| crystal | symmetry | case | functional | remark | result |
|---|---|---|---|---|---|
| CrCoGe | P63/mmc | - | HISS | doubtful: it relaxed to a cell whose proportions differ from the given one's by over 8% | N(E) within ~0.2 eV of E_F 0.448 states/eV per atom; spin polarisation in the vicinity of the Fermi level -26.16 %; highest spin moment of any atom 3.786 μ_B |
| monoclinic Bi6La3SbAs2 | C2/m | - | PET-OMat-S (machine-learned potential) | doubtful: it relaxed to a cell whose proportions differ from the given one's by over 8% | volume per atom 29.8 Å³/atom |
| monoclinic SnIrSe | P21/c | - | PBEsol | without LO-TO splitting | ω_max(Γ) 273 cm⁻¹ |
| tetragonal PdWHf2 | P4/mmm | +4.5% uniaxial strain along [110] | PBEsol | - | computed VBM–CBM gap 0.00 eV |
| monoclinic SnCdAg2SeS3 | Pm | - | HSE06 | - | hole eff. mass (directional harmonic avg.) 0.355 m0 |
| KNaMg2As2 | P4mm | - | SCAN | doubtful: it includes the strain energy of another functional's geometry | ΔH_f -0.77 eV atom⁻¹ |
| orthorhombic Bi2YLaO4Se2 | Amm2 | - | PBEsol | - | volume per atom 18.3 Å³/atom |
| orthorhombic Ir4EuSrGe4 | Cmmm | - | MACE-MPA-0 (machine-learned potential) | - | min. optical phonon freq. at Γ (imag. as negative) 45.04 cm⁻¹ |